Mn2SiGe (space group #4), (100) slab, 13.8 Å film / DFT-PBE / total magnetic moment per atom 0.7 μB/atom
rhombohedral CrBr3, sheet, 1 layer / SCAN / total magnetic moment per atom 0.8 μB/atom
HfZrV2S8 (space group #1) / DFT-HSE06 / total magnetic moment per atom 0.2 μB/atom
CdMnTe2 (space group #164), (11-20) slab, 8.3 Å film / DFT-PBEsol / total magnetic moment per atom 1.2 μB/atom